MACE-MPA-0 (machine-learned potential) gives Al4B2O (space group Cm) a bulk modulus B of 77 GPa.
r²SCAN+rVV10 gives neutral Mo_Se (site 3 of 3) in Mo4SSe3Te4 (space group P3m1) (48-atom simulation cell) (remark: doubtful) a maximum local spin moment of 1.430 μB.